Computed values

According to GGA-PBEsol, a sheet of HfVS4 (+2% biaxial strain in its plane) has a work function of 5.90 eV.